Calculated properties

| Compound | Case | Functional | H rise (t = 1.68 fs) [angstrom] | H rise (t = 3.88 fs) [angstrom] | H rise (t = 7.79 fs) [angstrom] | H rise (t = 14.72 fs) [angstrom] | H rise (t = 22.02 fs) [angstrom] | H rise (t = 29.37 fs) [angstrom] |
|---|---|---|---|---|---|---|---|---|
| hydroxylated monoclinic HfO2(-111), with 2.3 terminal OH, 2.3 bridging OH and 2.3 H2O per nm² | recoil ejection of H from the surface, kick along the outward normal to the H atom, which has 1 H-O bond to the surface and is outermost, 1.31 nm² cell at 0 K, one trajectory after a recoil of 5.961 eV | r2SCAN molecular dynamics | 0.53 | 1.03 | 1.51 | 2.01 | 2.52 | 3.03 |